hybrid DFT (HSE06) gives LuScAl2O6 (space group R3, rhombohedral) (remark: doubtful: it includes the strain energy of another functional's geometry) an energy of mixing from LuSc3O6 and LuAl3O6 in the R3 structure of -18.37 meV/atom.
DFT (r2SCAN) gives TaIrRhNi (space group Pmmm, orthorhombic) (same cell size and shape as HfIrRhNi) a density of states within about 0.2 eV of the Fermi level of 0.418 states/eV per atom, a mean Fermi velocity of 3.981 10⁵ m/s, a spin polarisation near the Fermi level of -40.69 %, a largest spin moment on one atom of 0.473 μB, a Drude plasma energy (mean over directions) of 3.971 eV and a resistivity times mean free path, ρλ (mean over directions) of 17.02 10⁻¹⁶ Ω m².
WC gives HfAgZn4 (space group P4/mmm, tetragonal) a density of states within about 0.2 eV of the Fermi level of 0.365 states/eV per atom.
PET-MAD-S 1.6 (machine-learned potential) predicts that In3AlGa2Sb6 (space group P31m, trigonal) has a formation energy of -0.21 eV per atom.
DFT (LDA) gives Rb2MgI4 (space group I4/mmm, tetragonal) a calculated band gap of 2.41 eV.
GAM predicts that WO2 (space group Fm-3m, cubic) has a calculated band gap of 0.00 eV.
DFT-PBEsol gives M-type LuTaO4 (space group C2/c, monoclinic) (-1.6% (001) biaxial strain) a calculated band gap of 3.89 eV.
DFT (LDA) predicts that CaCu2Si2N (space group I4/mmm, tetragonal) (remark: without LO-TO splitting) has a highest zone-center phonon frequency of 1018 cm⁻¹.
PET-MAD-S 1.6 (machine-learned potential) gives K3NaN4I2 (space group Cm, monoclinic) (remark: without LO-TO splitting) a highest zone-center phonon frequency of 1926 cm⁻¹.
rev-vdW-DF2 predicts that Sr2SeTe (space group P4/mmm, tetragonal) has a volume of 34.2 Å³ per atom.
PET-OMAD-S (machine-learned potential) gives Al2PBi (space group I-42d) (remark: without LO-TO splitting) a highest zone-center phonon frequency of 413 cm⁻¹.
GFN1-xTB (tight binding) predicts that Ga2Al2BP5 (space group R3m, rhombohedral) (remark: without LO-TO splitting) has a highest zone-center phonon frequency of 641 cm⁻¹.